## S substituting for C, plus added H, near the SiO2/4H-SiC(11-20) interface, distance 2.2 Å from interface 1 into 4H-SiC
HISS results
remark: one site in one model; includes a wider rearrangement of the stack; the same calculation in HSE06 missed its lab check
Et − Ev (+2/+1), 4H-SiC: 0.48 eV